* Pnma CoB(110) on P61 In2Se3(10-10): r²SCAN+rVV10 (remark: this method failed a lab check: work of separation) W_sep 1.70 J m-2
* orthorhombic lanthanum borate (101) deposited on tetragonal hafnium oxide (001): r²SCAN+rVV10 W_sep 1.59 J m-2, minimum distance across the interface d_min 1.54 Å, interfacial dipole shift -1.54 eV
* cubic magnesium sulfide (100) deposited on cubic thulium nitride (100): r²SCAN+rVV10 W_sep 0.66 J m-2, minimum distance across the interface d_min 2.16 Å, interfacial dipole shift 0.24 eV
* tetragonal NbPd₃(112) deposited on hexagonal YGa₂(0001): r²SCAN+rVV10 W_sep 3.15 J m-2, minimum distance across the interface d_min 2.43 Å, work function of NbPd₃ minus that of YGa₂ 0.59 eV